Simulation summary

## the reaction Al(CH3)2Cl* → Al(CH3)2* + Cl* on Al-terminated Al3Ta(110) precovered with 8.6 Cl per nm², 1.4 nm² cell
RPBE//rev-vdW-DF2 results
remark: the layer has a lower arrangement that the search missed; the surface itself rearranges; the layer rearranges into a higher form than its reference, and a lower one may exist; may include a further rebuilding of the surface; the clean surface was searched harder than the layer; the clean surface's value is doubtful
ΔE$_{TS}$ relative to the clean surface (gas-phase reference for both): 3.38 eV

## GaAs(110) with OH on every surface Ga and H on every surface As, one per atom, reaction O-H* + ZnEt2 → O-ZnEt* + C2H6 (first ligand exchange), slab model with a 1.35 nm² lateral cell
transition-state theory on r2SCAN+rVV10 results
remark: this method missed its lab check on barriers
log10 k (s⁻¹) for barrier crossing from the adsorbed state, 300 °C: 6.8
log10 k (s⁻¹) for barrier crossing from the adsorbed state, 400 °C: 7.6

## cubic TiN (223) surface (Fm$\bar{3}$m), unreconstructed stepped surface off Ti-terminated (111), next-to-lowest-energy edge termination in PBEsol with chemical potentials midway between the pure-element limits, lowest-CN atom Ti with 3 neighbours, 0.33 extra N atoms per step period beyond the bulk and terrace stoichiometry
PBEsol results
remark: not checked against measurements
surface energy σ (chemical potentials midway between the pure elements' limits): 3.63 J m-2

## gas-phase oxidative addition Mo(EtCp)2 + CH3OH → MoH(CH3O)(EtCp)2
PW6B95-D3(BJ)//ωB97X-D3(BJ) results
remark: the same calculation in ωB97M-V missed its lab check on transition metals' reaction enthalpies
heat of reaction ΔH at 298 K: -109.1 kJ/mol

## clean GaN(10$\bar{1}$0) surface, ordered monolayer of the thiol C12H10S (R-SH → RS* + H*, R = biphenyl-4-yl, H* on a surface anion)
optB88-vdW on rev-vdW-DF2 geometries results
remark: this kind of calculation missed its lab check
optimal packing density among 2.43, 3.04 and 4.06 (lowest energy per molecule): 2.43 molecules/nm²

## tetragonal InAlP$_2$ (P$\bar{4}$m2), W substitutional on In (W$_{\mathrm{In}}$)
r2SCAN results
remark: this charge state isn't settled
nearest-neighbor W-P distance (charge state 0): 2.38 Å
displacement of W from the lattice site in charge state 0: 0.01 Å
nearest-neighbor W-P distance (charge state -1): 2.36 Å
displacement of W from the lattice site in charge state -1: 0.01 Å

## amorphous ternary oxide containing indium and zinc in a mole ratio of 1 to 1, In atom (neighbours O at 2.06, 2.07, 2.16, 2.23 and 2.31 Å; nearest metal Zn at 3.20 Å; 3.67 Å from the defect) at an O vacancy (charge +2; the missing O was bonded to 2 In and 2 Zn; nearest metals Zn at 2.1 Å, Zn at 2.2 Å, In at 2.3 Å, In at 2.8 Å and In at 3.3 Å)
LAK on r2SCAN geometries results
remark: such values missed their lab check, which had only other elements; a learned potential made the glass
nuclear quadrupole interaction constant C_Q(¹¹⁵In): 236 MHz
electric field gradient asymmetry parameter: 0.60

## bare rutile TiO2(110), ordered monolayer of the thiol C10H5F17S (R-SH → RS* + H*, R = 1H,1H,2H,2H-perfluorodecyl, H* on a surface anion), 2.09 molecules per nm², 2 per cell
rev-vdW-DF2 results
remark: this kind of calculation missed its lab check; sensitive to the slab's thickness
SAM thickness (uncoated surface's top atom to molecules' top atom, H atoms excluded): 8.9 Å

## Al$_2$SiO$_5$ in the amorphous state, reaction Al-O + HBr → Al-Br + H-O of one molecule with one Al-O bond, at the bond site of the lowest-energy saddle point identified
r2SCAN on r2SCAN+rVV10 geometries results
remark: barely checked against measurements; a learned potential made the glass; probably about 0.2 eV too low, to judge by coupled cluster on molecules; the search is unsure in glasses with a metal; the molecule may have easier ways to react
E$_{act}$ with respect to the molecule's most favorable state next to the bond: 0.41 eV

## β-Si$_3$N$_4$(0001) with surface group densities of 6.0 nm⁻² for NH$_2$ and 6.0 nm⁻² for NH, etch step (*N)2(*NH)Si(OCH3) + HF(g) + H2O(g) → (*N)2(*NH)SiF + CH3OH(g) + H2O(g) (HF replacing OCH3, with H2O as the proton's relay), simulation box with 1.50 nm² in-plane area
transition-state theory on r2SCAN+rVV10 results
remark: this method missed its lab check on barriers; a lower path may exist; a proton is already shared or passed in the adsorbed state
log₁₀ of the surface reaction rate constant k (s⁻¹) from the adsorbed state at 25 °C: -20.0
log₁₀ of the surface reaction rate constant k (s⁻¹) from the adsorbed state at 250 °C: -6.8
log₁₀ of the surface reaction rate constant k (s⁻¹) from the adsorbed state at 600 °C: 0.2

## NH$_3$-mediated Si–N bond hydrolysis in Si(CH$_3$)(OH)$_2$–NHSiH$_3$ (SiCN cluster model) in water, explicit solvation by 3 further H2O, 1 mol dm⁻³ etchant, by an associative mechanism
ωB97M-V/SMD//B3LYP-D4 results
remark: this method missed its lab check; ωB97M-V's Si-N barriers are far below those from measured etch rates
Gibbs free energy barrier at 25 °C (largest rise from the reactants or any preceding minimum): 80.7 kJ/mol
log10 k (Eyring, per bond, k in s⁻¹, 25 °C, 1 M etchant): -1.3
log10 k$_{Eyring}$ (second order, per bond, k in L mol⁻¹ s⁻¹, dilute limit, 25 °C): -1.3

## tungsten vacancy near the interface of amorphous HfO$_2$ on monolayer WS$_2$, 3.1 Å into the monolayer WS2 from interface 2, at a site bonded to 6 S, Fermi level at the VBM of monolayer WS2, against bcc W
r2SCAN+rVV10 results
remark: one site in one model; not checked against measurements
E$_f$ (q = 0): 6.85 eV

## cubic Y$_2$O$_3$ (Ia$\bar{3}$), Ca–Ca defect pair (Ca$_{\mathrm{Y}}$–Ca$_{\mathrm{Y}}$), charge -1, spin 1/2, on the Y site with 6 O at a mean 2.28 Å and the Y site with 6 O at a mean 2.28 Å, about C1 symmetry, nucleus: Ca with 6 O at 2.24 to 2.63 Å, part of the defect, 2.63 Å from the atom with the most spin
DD-PBE0 on HSE06 geometries results
remark: this charge is never the stable one; the isotropic part lacks core polarization
isotropic ⁴³Ca hyperfine coupling a: 4.02 MHz
anisotropic ⁴³Ca hyperfine constant b (A∥ = a + 2b): -1.00 MHz

## HfZrO$_4$ (P2$_1$), Pb substitutional on Hf (Pb$_{\mathrm{Hf}}$), atomically ordered alloy
r2SCAN with HSE06 band edges results
remark: a further charge may be stable
highest stable charge state: 0.00 e
minimum stable charge q$_{min}$: -2 e

## amorphous In-Ga-Zn oxide (In:Ga:Zn = 5:1:3), O atom (bonded to 3 In and 1 Zn; 3.97 Å from the defect) at interstitial H (charge -1; as a hydroxyl; nearest metals Zn at 2.6 Å, Zn at 2.6 Å, In at 2.6 Å, In at 2.6 Å and Ga at 2.7 Å)
r2SCAN results
remark: not checked against measurements; a learned potential made the glass; metals trap two of the electrons, and in HSE06 such forms are almost never as stable as charge +1; includes a lasting rearrangement of the glass; without the cell's charged background, about 0.2 eV higher per unit of positive charge; with the core hole its sign may differ
initial-state O 1s core-level binding energy shift relative to the O average in the defect-free film: 0.07 eV
O 1s binding energy shift in the initial-state approximation, relative to the same atom without the defect: 0.12 eV

## ZnO, Cr substitutional on Zn (Cr$_{\mathrm{Zn}}$), 1 × 10^20 defects per cm^3, each with charge +2 and 2 unpaired electrons, no phonon scattering by free carriers
r2SCAN + T-matrix and Boltzmann transport results
remark: this method missed its lab check on dopants that give free carriers; the defect's scattering is probably a little low; leaves out scattering by the defect's spin or reorientation
κ$_L$ (⊥ c, 300 K): 35.6 W/m·K
c-axis lattice thermal conductivity κ$_L$ at 300 K: 38.0 W/m·K

## gaseous SnCl2(PMe3), name: dichloro(trimethylphosphine)tin
G0W0@ωB97X-D3(BJ)//ωB97X-D3(BJ) results
remark: not checked against measurements
binding energy of occupied level 8 counted down from the HOMO, degenerate levels counted once: 12.9 eV
binding energy of occupied level 9 counted down from the HOMO, degenerate levels counted once: 14.5 eV
binding energy of occupied level 10 counted down from the HOMO, degenerate levels counted once: 14.9 eV
binding energy of occupied level 11 counted down from the HOMO, degenerate levels counted once: 15.1 eV
binding energy of occupied level 12 counted down from the HOMO, degenerate levels counted once: 15.8 eV
binding energy of occupied level 13 counted down from the HOMO, degenerate levels counted once: 16.2 eV

## C$_2$H$_3$O$_2$⁻ binding to [Mo(H$_2$O)$_6$]³⁺ in water (giving [Mo(C$_2$H$_3$O$_2$)(H$_2$O)$_5$]²⁺ + H$_2$O), ligand, in any protonation state: acetate
LC-ωPBE-D3(BJ)/SMD//B3LYP-D4 with no outer waters results
remark: the same calculation in ωB97M-V/SMD missed its lab check; the method's mean absolute error on like measurements is 10.4 log units
log10 of the complex formation constant at 25 °C: 13.6

## amorphous Ga2O3, O atom (bonded to 3 Ga at 1.83 to 1.93 Å), defect-free, quenched sample 7
r2SCAN results
remark: such values missed their lab check; a learned potential made the glass
nuclear quadrupole coupling constant C_Q of ¹⁷O: 5.52 MHz
electric field gradient asymmetry parameter: 0.33

## cubic NbC (Fm$\bar{3}$m), Ag diffusion by exchange with a vacancy, C-site species + V_C pair, chemical-potential range cut off by elemental precipitation or spontaneous vacancies, stability against other compounds not imposed
optB86b-vdW on r2SCAN geometries results
remark: the same calculation in r2SCAN missed its lab check; diffusion in real samples may be far faster
Q with thermal equilibrium vacancies (Nb-rich limit): 3.09 eV
Q with thermal equilibrium vacancies (C-rich limit): 3.22 eV

## HfO$_2$/SiO$_2$ gate stack on Si$_{0.75}$Ge$_{0.25}$(001) biaxially strained to Si, O atom (bonded to 1 Si at 1.63 Å and 1 Hf at 1.96 Å with an angle of 128°; 4.2 Å from the defect's centre; 2.0 Å into the amorphous SiO2 from the SiO2/HfO2 interface nearest the channel's upper face) at a Si dangling bond (backed by two Si and one Ge) with added Cl (charge 0; 0.5 Å into the amorphous SiO2 from the Si0.75Ge0.25/SiO2 interface at the channel's upper face) in a stack
r2SCAN ΔSCF on HSE06 geometries results
remark: atoms' shifts narrowly missed their lab check; one small model of the interface; the alloy is an ordered stand-in; without the defect, a final state kept from drawing electrons into an empty level; a final state kept from drawing electrons into an empty level
XPS binding-energy shift of O 1s from the same atom's defect-free value: -0.10 eV

## hexagonal MoC (P$\bar{6}$m2), Li diffusion by exchange with a vacancy, occupying the Mo lattice site, associated with a missing Mo atom
r2SCAN results
Bader charge on Li at the saddle point: 0.86 e
local magnetic moment on Li in the transition state: 0 μ_B
transition-state relaxation volume: -0.1 Å^3
closest Li-C contact in the saddle-point configuration: 2.24 Å
closest Li-Mo contact in the saddle-point configuration: 2.77 Å

## CF$_3$C(O)CC(CF)O* → CC(O)CC(CF$_3$)O* + F* on Al/Cu-terminated θ-CuAl$_2$(101)
harmonic transition-state theory on rev-vdW-DF2 results
remark: this method missed its lab check on barriers
log₁₀ of the forward rate constant k$_f$ (s⁻¹) at 200 °C: 11.1
log₁₀ of the forward rate constant k$_f$ (s⁻¹) at 300 °C: 11.5
log₁₀ of the forward rate constant k$_f$ (s⁻¹) at 400 °C: 11.8
lg(k$_{rev}$/s⁻¹) at 300 °C, site-normalised, unit coverages: -8.4

## bare Co(0001) slab, intact adsorbed acetone, surface coverage 1.19 nm⁻²
r2SCAN on r2SCAN+rVV10 geometries results
work function of the adsorbate-covered surface: 4.11 eV